{"formula": "polar α-In2Se3-type monolayer Al2Se3 covered with a monolayer of PtSe2", "case": "1×1/1×1 stacking, polar layer strained to match, polarization pointing toward PtSe2 on its tetrahedral side", "xc": "optB86b-vdW", "remark": "not checked against measurements", "conduction band edge of PtSe2 relative to the vacuum below the polar layer [eV]": -6.054}